{"formula": "ordered InSb2O4Br0.5Cl0.5", "sg": "I4/mmm", "xc": "hybrid DFT (HSE06)", "remark": "doubtful: it includes the strain energy of another functional's geometry", "energy of mixing from InSb2O4Br and InSb2O4Cl in the P4/mmm structure [meV/atom]": 1.729}